compound, space group, method, mean interatomic distance between platinum and its 9 nearest neighbouring atoms [Å]
La4Pt2AuPb, Pmm2, r2SCAN meta-GGA, 3.197